Simulation summary

Formula & Symmetry & Theory & Result \\
\hline
C10H10N4S & P-1 & r2SCAN+rVV10 & V/N 10 Å³ per atom \\
Zr6FeTe2 & P-62m & r2SCAN & Zr 4d orbital occupancy per atom 3.2; centroid of the occupied Zr 4d PDOS (E_F = 0) -1.83 eV; Fe 3d orbital occupancy per atom 6.8; centroid of the occupied Fe 3d PDOS (E_F = 0) -2.16 eV; Te 5s orbital occupancy per atom 1.6; centroid of the occupied Te 5s PDOS (E_F = 0) -13.19 eV \\
HgTe2Zn & No. 31 & r2SCAN+rVV10 & calculated band gap E_g 0.5 eV \\
Al3GeNi4 & No. 146 & r2SCAN & modulus of rigidity (G) 88.2 GPa; modulus of elasticity in tension 226 GPa; Poisson's ratio ν 0.28; density 6.69 g cm⁻³; inverse volume compressibility 171 GPa; elastic anisotropy (universal index) 0.08 \\
Br2Rh2SeTe & No. 8 & r2SCAN+rVV10 & electron mass 13° off the c-axis 0.29 mₑ; electron mass parallel to the b-axis 0.57 mₑ; effective electron mass at 13° to the a* axis 1.1 mₑ \\
Mg2Pd8Al & C2/m & r2SCAN & formation enthalpy -0.5 eV atom⁻¹ \\
AsFeO4 & No. 181 & r2SCAN+U & zz component of the O electric-field-gradient tensor in its principal axis system 13.8 ×10²¹ V/m²; EFG asymmetry parameter η at the O site 0.08; absolute value of the nuclear quadrupole coupling constant of oxygen 8.54 MHz; highest-frequency O NQR line 2.56 MHz \\
C15H12Br2O & No. 9 & HSE06 & calculated band gap E_g 3.9 eV \\
La2FeIr3P4 & P-4m2 & r2SCAN & V/N 17 Å³ per atom \\
CPY4 & No. 15 & r2SCAN+rVV10 & stiffness coefficient c44 34.9 GPa; stiffness coefficient c55 42.3 GPa; stiffness coefficient c66 28.3 GPa; stiffness coefficient c15 2.7 GPa; stiffness coefficient c25 3.5 GPa; stiffness coefficient c35 3.9 GPa \\
In2Pt2RhY3Zn & No. 38 & r2SCAN & compression modulus 108 GPa \\
Ga6PtRh5 & No. 71 & r2SCAN & calculated band gap with SOC 0.00 eV \\
Mg2S3Sc & No. 164 & r2SCAN & ⟨q_Bader⟩(Mg) 1.71 e; ⟨q_Bader⟩(Sc) 1.63 e; ⟨q_Bader⟩(S) -1.68 e \\
Er3PuRb3S8 & No. 166 & r2SCAN+rVV10 & local magnetic moment on Pu excluding 4f moments 4.00 μ_B \\
Al5La6Mg & No. 65 & r2SCAN & La-5d N(E_F) per eV per La atom 0.64; La-4f N(E_F) per eV per La atom 0.081; Al-3p N(E_F) per eV per Al atom 0.28 \\
MnOSbSm & No. 129 & r2SCAN & zz component of the Mn electric-field-gradient tensor in its principal axis system 1.37 ×10²¹ V/m²; EFG asymmetry parameter η at the Mn site 0.00; absolute value of the nuclear quadrupole coupling constant of manganese 10.9 MHz; highest-frequency Mn NQR line 3.27 MHz; zz component of the Sb electric-field-gradient tensor in its principal axis system -3.49 ×10²¹ V/m²; EFG asymmetry parameter η at the Sb site 0.00 \\